Computed values

[rev-vdW-DF2//r2SCAN+rVV10] AlMe3 adsorbed on α-cristobalite SiO2(101) with 2.4 OSiMe3 and 2.4 OH per nm², coverage 0.61 per nm², intact (remark: not checked against measurements; distant slab atoms move, so it may depend on the cell's size; one of several forms of this termination): E_ads (vs. ½ Al2Me6) = -0.32 eV
[LAK on r2SCAN geometries] a-InGaZnO4 cooled at a rate of 270 × 10¹² K/s, In atom (bonded to 6 O at 2.08 to 2.31 Å), defect-free, quenched sample 8 (remark: such values missed their lab check, which had only other elements; a learned potential made the glass): QCC C_Q for In-115 = -133 MHz